With DFT (r2SCAN), we obtain for Bi2TeS2 in R3m a signed distance to the hull of all other phases (positive above) of 19 meV atom⁻¹.
With r2SCAN+rVV10, we obtain for TlOH in P213 a signed distance to the hull of all other phases (positive above) of -1 meV atom⁻¹.
Calculations on Tl2TiO3 in Pnma with r2SCAN+rVV10 yield a signed distance to the hull of all other phases (positive above) of 16 meV atom⁻¹.
With DFT (r2SCAN), we obtain for hexagonal ThIrSi in P63/mmc a signed distance to the hull of all other phases (positive above) of 25 meV atom⁻¹ and an electronic density of states at the Fermi level N(EF) of 0.88 per eV per atom.